First-principles data

A surface Ru atom (bonded to 6 Al and 4 Ru, and to 2 Br of the adsorbate; 0.3 Å above the adsorbate-free surface's top heavy atom) beside reacted SiBr4 (split into BrSi (on Ru), 2 × Br (on Al and Ru) and Br (on Ru)) on bare RuAl(110) (coverage 1.00 per nm²) was studied in PBEsol ΔSCF on r²SCAN+rVV10 geometries (remark: its lab check passed, but had no case like this; other products may be lower), where its E$_{B}$(Ru 3d5/2) − E$_{B}$(substrate Ru 3d5/2) equals 0.25 eV.